Within rev-vdW-DF2 with spin-orbit coupling, a 3-layer stack of α-In2Se3-type In2S3 (fourfold side up) in AcBbA BaCcB CbAaC stacking (site order: bottom to top, uppercase = anion) (remark: not checked against measurements; rough, as the gap is nearly or fully closed) is found to have a projected weight of the lowest-energy conduction band state on layer 2 from the bottom of 0.00 % and a projected weight of the lowest-energy conduction band state on layer 3 from the bottom of 1 %.